DFT results

Crystal & Symmetry & System & Theory & Remark & ΔE$_{sub}$ [eV] \\
\hline
GeSiC$_{2}$ & P$\bar{6}$m2 & substitutional aluminum impurity at the germanium site, 1 in 9 & r2SCAN+D3(BJ) & - & 0.4 \\
stannite-type Cu$_{2}$ZnGeTe$_{4}$ & - & substitutional cadmium impurity at the copper site, 1 in 8 & GGA-PBEsol & - & 0.0 \\
WMoTe$_{4}$ & Cm & substitutional vanadium impurity at the tungsten site, 1 in 6 & rVV10 & - & -0.6 \\
Ti$_{2}$AlN MAX phase & - & substitutional oxygen impurity at the nitrogen site, 1 in 8 & MACE-MPA-0 (machine-learned potential) & - & -1.2 \\
Mn4Al11 & P-1 & Cr substituting for Mn (site 1 of 2), 1 in 8 & MACE-MPA-0 (machine-learned potential) & - & 0.5 \\
NbSiAs & P4/nmm & substitutional copper impurity at the silicon site, 1 in 8 & SevenNet-0 (machine-learned potential) & - & 0.8 \\
WSSe & P$\bar{6}$m2 & substitutional phosphorus impurity at the selenium site, 1 in 8 & MACE-MPA-0 (machine-learned potential) & doubtful: it includes the strain energy of another functional's geometry & 0.9 \\
AuInTe$_{2}$ & R3m & substitutional arsenic impurity at the tellurium site (next to 3 Au and 1 In), 1 in 14 & GGA-PBEsol & - & 0.1 \\
Ag$_{3}$In$_{2}$Sn & P4/mmm & substitutional lead impurity at the indium site, 1 in 8 & PET-MAD-S 1.6 (machine-learned potential) & - & 0.4 \\
AlB2-type TaB$_{2}$ & - & substitutional tungsten impurity at the tantalum site, 1 in 8 & WC & doubtful: it includes the strain energy of another functional's geometry & 1.7 \\
rhombohedral perovskite KNbO$_{3}$ & - & substitutional zirconium impurity at the niobium site, 1 in 7 & MACE-MPA-0 (machine-learned potential) & - & -0.5 \\
4H-SiC & P6$_{3}$mc & substitutional boron impurity at the silicon site (site 2 of 2), 1 in 16 & PET-OMat-S (machine-learned potential) & - & 2.2 \\
C15 NaPt$_{2}$ & - & substitutional strontium impurity at the sodium site, 1 in 8 & GGA-PBEsol & doubtful: it includes the strain energy of another functional's geometry & -2.2 \\
CSi$_{7}$ & P$\bar{4}$m2 & substitutional phosphorus impurity at the carbon site, 1 in 4 & MACE-MPA-0 (machine-learned potential) & - & -1.7 \\
SnGe$_{7}$ & R3m & substitutional gallium impurity at the tin site, 1 in 4 & PET-OMat-S (machine-learned potential) & - & -0.2 \\
phenacite-type Ge$_{3}$N$_{4}$ & - & substitutional sulfur impurity at the nitrogen site (site 1 of 2), 1 in 16 & GGA-PBE & doubtful & 2.3 \\
IrPt$_{3}$Si$_{4}$ & Pm & substitutional nickel impurity at the iridium site, 1 in 4 & GGA-PBE & - & 0.5 \\
AgSbTe2 & R-3m & Pb substituting for Ag, 1 in 7 & MACE-MPA-0 (machine-learned potential) & - & -0.2 \\
TlGaTeSe & Ama2 & substitutional arsenic impurity at the selenium site (site 2 of 2), 1 in 8 & GGA-PBEsol & - & 1.5 \\
HfZrO$_{4}$ & I$\bar{4}$m2 & substitutional scandium impurity at the hafnium site, 1 in 5 & GGA-PBE & doubtful: it includes the strain energy of another functional's geometry & 2.9 \\
GaAl$_{2}$N$_{3}$ & P6$_{3}$mc & substitutional germanium impurity at the gallium site, 1 in 8 & PET-MAD-S 1.6 (machine-learned potential) & - & 0.5 \\
V2AlC MAX phase & P63/mmc & Hg substituting for Al, 1 in 8 & optB88-vdW & doubtful: it includes the strain energy of another functional's geometry & 1.3 \\
Mg$_{2}$ScGa$_{3}$O$_{8}$ & Cm & substitutional aluminum impurity at the gallium site (site 3 of 3), 1 in 6 & PET-OMat-S (machine-learned potential) & - & -3.0 \\
Al$_{3}$PAsSb & P3m1 & substitutional selenium impurity at the phosphorus site, 1 in 4 & r²SCAN & - & 0.6 \\
chalcopyrite BeSnAs$_{2}$ & - & substitutional germanium impurity at the tin site, 1 in 8 & PET-OMat-S (machine-learned potential) & - & 0.2 \\
Hf$_{2}$TaNbN$_{4}$ & P3m1 & substitutional antimony impurity at the tantalum site, 1 in 4 & GGA-PBE & - & 5.3 \\
Co$_{4}$NiSi$_{10}$ & C2/m & substitutional germanium impurity at the silicon site (site 4 of 5), 1 in 30 & LDA & doubtful: it includes the strain energy of another functional's geometry & 0.7 \\
GeSi$_{2}$N$_{4}$ & Pm & substitutional indium impurity at the germanium site (site 2 of 2), 1 in 4 & GGA-PBEsol & - & 3.8 \\
vacancy-ordered double perovskite Cs2PdI6 & - & Pt_Pd, 1 in 4 & GGA-PBE & doubtful: it includes the strain energy of another functional's geometry & -0.3 \\
NbAs & I4$_{1}$md & substitutional zirconium impurity at the niobium site, 1 in 18 & GGA-PBEsol & - & -0.6 \\
TaFe$_{2}$ & Fd$\bar{3}$m & substitutional vanadium impurity at the tantalum site, 1 in 8 & GGA-PBEsol & doubtful & 0.5 \\
W3HfS8 & P-6m2 & Sc substituting for W (site 2 of 2), 1 in 9 & PET-OMat-S (machine-learned potential) & doubtful: it includes the strain energy of another functional's geometry & -0.7 \\